DFT results

r2SCAN+rVV10//rev-vdW-DF2 gives BH₂Cl* → BH₂* + Cl* on Mo(321) (remark: the same calculation in rev-vdW-DF2 missed its lab check) an energy barrier for the surface reaction from the adsorbed initial state of 0.06 eV and an energy of the activated complex relative to the reactant in the gas phase of -2.90 eV.

r2SCAN+rVV10 gives one Ne atom in amorphous sp²-BN (lowest-energy interstitial site of one cell, centre 3.11 Å from the nearest pristine host atom, shortest contact with the host Ne···B 3.11 Å, static configuration) (remark: the glass is a bond-switching model) a highest harmonic frequency of the guest (host atoms fixed) of 50 cm^-1 and a 2nd highest harmonic frequency of the guest (host atoms fixed) of 40 cm^-1.

r2SCAN+rVV10 gives one Co atom on free-standing monolayer 1T-ZrS2 with one S vacancy in the upper face (where it lands from above, in a periodic sheet of 47 atoms) (remark: the spin state depends on the k-mesh) an E_HOMO − E_vac (atom side) of -5.15 eV and a lowest unoccupied level relative to vacuum on the atom side of -5.05 eV.

r2SCAN-D4//ωB97X-D3(BJ) predicts that the gas-phase dissociative ionization e⁻ + InCl2(NEtMe) → InCl(NEtMe)⁺ (rearranged) + Cl + 2 e⁻ (remark: not checked against measurements) has a thermochemical reaction threshold ΔE(0 K) of 10.86 eV.

LAK on r2SCAN geometries gives an O atom (bonded to 1 Ga and 3 Zn; 2.78 Å from the defect) at an O vacancy holding one H (charge +1; as H on metal; the missing O was bonded to 2 Ga and 1 Zn; nearest metals Ga at 1.8 Å, Zn at 2.3 Å, Ga at 2.3 Å, Zn at 3.1 Å and Ga at 3.1 Å) in non-crystalline In–Ga–Zn oxide with [In]:[Ga]:[Zn] = 1:3:6 (remark: such values missed their lab check; a learned potential made the glass) a C_Q(¹⁷O) of 1.98 MHz.

r2SCAN on HSE06 geometries predicts that Cd at a substitutional site in diamond cubic elemental silicon (charge -1, spin 1/2, about Cs symmetry, nucleus: Si with 4 Si at 2.36 Å, 5.84 Å from the atom with the most spin, mean of 2 alike) (remark: sensitive to the k-mesh) has an integrated spin magnetization in the atom's Voronoi volume of 0.014 electrons.

rev-vdW-DF2 gives a 5-atom Ta cluster on the bare m-HfO₂(1̄11) surface (lowest-lying isomer found, unreacted with the support) (remark: the same calculation in r2SCAN+rVV10 missed its lab check) an energy per atom above the bulk-metal reference of 2.18 eV and an average energy per atom needed to remove all atoms of the cluster from the surface to vacuum as free atoms of 6.08 eV.

HISS gives nitrogen vacancy near the interface of silicon (001) with Si₄O₅N₂ (1.9 Å into the amorphous Si₄O₅N₂ from interface 2, site bonded to 3 Si, E_F at the VBM of Si, vs. N₂ molecules) (remark: one site in one model; the defect moves or rebonds away from this site; not checked against measurements) a defect formation energy E_f for q = +1 of 3.10 eV.

PBEsol ΔSCF on r2SCAN+rVV10 geometries predicts that a surface O atom (bonded to 3 Al, and to O of the adsorbate; 0.2 Å below the adsorbate-free surface's top heavy atom) beside adsorbed atomic O on clean α-Al₂O₃(0001) (adsorbed at a surface density of 0.73 × 10¹⁴ per cm²) (remark: less sure, as electrons probably drifted into a level that the hole pulls down) has an O 1s BE (vs. E_vac of the adsorbate-free surface, one-point calibration to experiment) of 537.92 eV and an O 1s binding energy shift relative to the substrate peak of 2.45 eV.

r2SCAN+rVV10 gives isolated Li atom on defective free-standing ML 1H-WSe₂ (one V_Se, upper Se sublayer) (adatom binding site reached from the lower side) a Bader charge of Li of 0.90 e, a m_Hirshfeld(Li) of 0.00 Bohr magnetons, a total spin moment M_tot of 1 Bohr magnetons and a d_min(Li–Se) of 2.46 Å.

ωB97M-V//ωB97X-D3(BJ) gives the gas-phase dissociative ionization e⁻ + Se(vinyl)Cl → SeCl + C2H3⁺ + 2 e⁻ (remark: not checked against measurements) a thermochemical reaction threshold ΔE(0 K) of 11.46 eV.

ωB97M-V/SMD//B3LYP-D4 gives the aqueous cleavage of the Ge-Ge bond of GeH2(GeH3)-GeH3 (a cluster model of germanium) by F⁻ with NH4⁺ (adduct-free direct pathway, 1 M etchant as a preformed complex, 3 added explicit waters) (remark: this method missed its lab check; ωB97M-V's barriers for Ge and SiGe are far above those from measured etch rates) a largest free energy barrier at 25 °C measured from the reactants or any preceding minimum of 154.2 kJ/mol and a log10 of the reaction rate per bond in 1/s from the Eyring equation at 25 °C with the preassociated etchant complex at 1 M of -14.2.